DFT results

hydrogenated amorphous silicon carbonitride (SiCN:H) with 39% H (modelled as Si36N22C28H54), reaction Si-CH3 + HBr → Si-Br + CH4 of one molecule with one Si-CH3 bond, at one 1.87 Å bond picked as typical, with the attacked Si bonded to 1 H and 3 C, and the leaving C to 3 H and 1 Si at angles of 105°, 113° and 114° to the bond by r²SCAN+rVV10 (remark: not checked against measurements; the glass is a bond-switching model) -> encounter complex energy relative to the infinitely separated molecule and glass -0.15 eV
Si27C18O45H54 supercell representing low-k OSG (SiCOH) with 2 terminal methyls per 3 Si, reaction Si-CH3 + HCl → Si-Cl + CH4 of one molecule with one Si-CH3 bond, single typical site: bond length 1.84 Å, Si under attack with 3 O and 1 C neighbors, departing C with 3 H and 1 Si neighbors and angles to the bond of 111°, 111° and 111° by PBE0-D3(BJ) on r²SCAN+rVV10 geometries (remark: not checked against measurements; the glass is a bond-switching model) -> encounter complex energy relative to the infinitely separated molecule and glass -0.21 eV